With DFT-PBEsol, we obtain for AlTa2ScC2 (P6_3/mmc) a magnetic moment of 0.0 μB per atom.